Calculated properties

| Formula | Space group | Case | Method | Result | measured |
|---|---|---|---|---|---|
| Mn2TiTcO6 | P-1, #2 | - | r2SCAN+U | ρ 5.29 g/cm3; signed distance to the hull of all other phases (positive above) 9 meV atom⁻¹ | - |
| β-B2O3 | Cmc2_1, #36 | - | GGA-PBE | ρ 3.02 g/cm3; cohesive energy 6.71 eV atom⁻¹ | density = 3.11 g/cm³ (B2O3-II); B2O3 (phase not stated): cohesive energy = 3145.7 kJ/mol (298.15 K, enthalpy of atomisation at 298 K) |
| LiMgPdGe | F-43m, #216 | - | GGA-PBE | ρ 5.67 g/cm3; signed distance to the hull of all other phases (positive above) -18 meV atom⁻¹; cohesive energy 3.17 eV atom⁻¹; electronic DOS g(EF) 0.30 per eV per atom | - |
| Cu3Au-type PtCu3 | - | - | r²SCAN | ρ 12.81 g/cm3; signed distance to the hull of all other phases (positive above) -33 meV atom⁻¹; cohesive energy 4.50 eV atom⁻¹; electronic DOS g(EF) 0.39 per eV per atom | - |
| ScZnPS | P6_3mc, #186 | - | r2SCAN+rVV10 | ρ 3.76 g/cm3; signed distance to the hull of all other phases (positive above) 31 meV atom⁻¹; cohesive energy 4.44 eV atom⁻¹ | - |
| ScRuBe4 | P-6m2, #187 | ISPIN = 1 | r²SCAN | ρ 4.24 g/cm3; cohesive energy 4.48 eV atom⁻¹; electronic DOS g(EF) 0.56 per eV per atom | - |
| MnFe | P4/mmm, #123 | - | GGA-PBE | ρ 8.33 g/cm3; signed distance to the hull of all other phases (positive above) 14 meV atom⁻¹; cohesive energy 4.40 eV atom⁻¹; electronic DOS g(EF) 0.89 per eV per atom | - |
| RbAg | Fm-3m, #225 | - | r2SCAN+rVV10 | ρ 3.57 g/cm3; cohesive energy 1.71 eV atom⁻¹ | - |
| Cr5BS8 | F-43m, #216 | - | r²SCAN | ρ 3.75 g/cm3; signed distance to the hull of all other phases (positive above) 141 meV atom⁻¹; cohesive energy 4.21 eV atom⁻¹ | - |
| ordered LiSr0.5Ca0.5H3 | P4/mmm, #123 | - | r2SCAN+rVV10 | ρ 2.43 g/cm3; signed distance to the hull of all other phases (positive above) 20 meV atom⁻¹; cohesive energy 2.74 eV atom⁻¹ | - |
| Te3O8 | C2, #5 | - | r²SCAN | ρ 5.80 g/cm3; cohesive energy 3.65 eV atom⁻¹ | - |
| HfV2H4 | I4_1/a, #88 | - | r²SCAN | ρ 8.33 g/cm3; signed distance to the hull of all other phases (positive above) 19 meV atom⁻¹; cohesive energy 3.93 eV atom⁻¹; electronic DOS g(EF) 0.44 per eV per atom | - |
| UIrGe2 | Immm, #71 | - | GGA-PBE | ρ 12.46 g/cm3; signed distance to the hull of all other phases (positive above) 15 meV atom⁻¹; cohesive energy 5.71 eV atom⁻¹; electronic DOS g(EF) 1.17 per eV per atom | - |
| BaBiF6 | C2, #5 | - | r²SCAN | ρ 6.10 g/cm3; signed distance to the hull of all other phases (positive above) 41 meV atom⁻¹; cohesive energy 4.20 eV atom⁻¹ | - |
| LaHI2 | P6_3/mmc, #194 | - | r2SCAN+rVV10 | ρ 5.46 g/cm3; signed distance to the hull of all other phases (positive above) -70 meV atom⁻¹; cohesive energy 3.88 eV atom⁻¹ | - |
| LiClO4 | Pmn2_1, #31 | - | r2SCAN+rVV10 | ρ 2.57 g/cm3; signed distance to the hull of all other phases (positive above) 66 meV atom⁻¹; cohesive energy 3.07 eV atom⁻¹ | LiClO4 (Pnma): density = 2.43 g/cm³ (given as specific gravity) |
| SrAg5 | P6/mmm, #191 | - | GGA-PBE | ρ 7.77 g/cm3; signed distance to the hull of all other phases (positive above) -32 meV atom⁻¹; cohesive energy 2.57 eV atom⁻¹; electronic DOS g(EF) 0.39 per eV per atom | density = 8.16 g/cm³ (hexagonal) |
| Tl2ZnCrF6 | P4/mmm | - | r2SCAN+U | ρ 7.26 g/cm3; signed distance to the hull of all other phases (positive above) 40 meV atom⁻¹ | - |
| AlB2-type UB2 | - | - | r²SCAN | ρ 12.90 g/cm3; cohesive energy 6.55 eV atom⁻¹; electronic DOS g(EF) 0.656 per eV per atom | density = 12710 kg/m³, cohesive energy = 430.3 kcal/mol (derived from formation enthalpy at 298 K) |
| Cs2CaSiTe4 | I-42m, #121 | - | r2SCAN+rVV10 | ρ 4.46 g/cm3; cohesive energy 3.38 eV atom⁻¹ | - |
| ScAuGa | Pnma | - | r²SCAN | ρ 9.43 g/cm3; signed distance to the hull of all other phases (positive above) -44 meV atom⁻¹; cohesive energy 4.23 eV atom⁻¹; electronic DOS g(EF) 0.38 per eV per atom | - |
| CsSrSb | P4/nmm | - | r²SCAN | ρ 3.91 g/cm3; signed distance to the hull of all other phases (positive above) -69 meV atom⁻¹; cohesive energy 2.68 eV atom⁻¹ | - |
| Sc3RuC4 | C2/m | - | GGA-PBE | ρ 5.07 g/cm3; signed distance to the hull of all other phases (positive above) -98 meV atom⁻¹; cohesive energy 6.80 eV atom⁻¹; electronic DOS g(EF) 0.27 per eV per atom | - |
| Tl2CdBrCl3 | P2_1/m, #11 | - | GGA-PBE | ρ 4.70 g/cm3; signed distance to the hull of all other phases (positive above) 21 meV atom⁻¹; cohesive energy 2.52 eV atom⁻¹ | - |